Computed values

Formula & Space group & System & Theory & Result \\
\hline
W2MoSiC4 & P3m1 & P3m1 order with 20% unlike pairs & DFT (LDA) & mean density of states in a window of roughly ±0.4 eV centred on E$_{F}$ 0.525 states/eV per atom \\
PbPr2Sc2O7 & I4/mmm & - & DFT-PBEsol & cell volume per atom 13.7 Å3/atom \\
Sn$_{2}$Rh$_{2}$YMg & P-3m1 & in the unit cell of MgYRh$_{2}$Ge$_{2}$ & r2SCAN+SOC & mean density of states in a window of roughly ±0.2 eV centred on E$_{F}$ 0.383 states/eV per atom \\
BeNa$_{2}$GeP$_{2}$ & P3m1 & - & SCAN & harmonic mean of the directional hole effective masses 0.715 m_e \\
antiperovskite Cu$_{4}$N & - & - & DFT (LDA) & cell volume per atom 10.6 Å3/atom \\
Fe$_{3}$N$_{2}$ & R-3c & - & DFT-PBEsol & C$_{33}$ 379.1 GPa; C$_{44}$ 84.78 GPa; ν$_{H}$ 0.436; longitudinal wave velocity of the polycrystalline aggregate 7.060 km s⁻¹; transverse sound velocity v$_{t}$ of the polycrystalline aggregate 2.377 km s⁻¹; Θ$_{D}$ (elastic) 396.6 K \\
Nb$_{3}$Si$_{2}$ & P4/mbm & - & WC & mean density of states in a window of roughly ±0.2 eV centred on E$_{F}$ 0.697 states/eV per atom \\
SnInPS$_{6}$ & R3 & - & LAK & average electron effective mass 0.23 m_e \\
Al$_{3}$CuLiNiZr$_{3}$ & P-62c & at p = 3 GPa & DFT-r2SCAN & unit-cell parameter a 6.488 Å; c-axis lattice parameter 7.974 Å; density 5.527 g/cm^3; avg. NN distance r$_{NN}$ 2.552 Å; shortest Cu nearest-neighbour distance 2.503 Å; longest Cu bond length in the first coordination shell 2.804 Å \\
Sn$_{2}$TiLu$_{3}$N$_{2}$ & P3m1 & - & DFT-r2SCAN & compression modulus 118 GPa \\
Ga$_{2}$SeTe$_{2}$ & Imm2 & - & DFT-HSE06 & average electron effective mass 0.16 m_e \\
C$_{20}$H$_{16}$ & P-1 & at p = 4.5 GPa & HSE06+D3 & calculated minimum direct band gap 3.576 eV; harmonic mean of the directional hole effective masses 2.378 m_e \\